Within DD-PBE0 on HSE06 geometries, Zr on Hf's site next to interstitial O in HfO2 in Pca21 (charge -1, spin 1/2, about C1 symmetry, nucleus: Hf with 8 O at 2.02 to 2.88 Å, 2.88 Å from the atom with the most spin) (remark: this charge is never the stable one; the electron may be partly the host's own; the isotropic part lacks core polarization) is found to have an isotropic ¹⁷⁷Hf hyperfine coupling a of -6.91 MHz and an axial ¹⁷⁷Hf hyperfine coupling b (A∥ = a + 2b) of -0.30 MHz.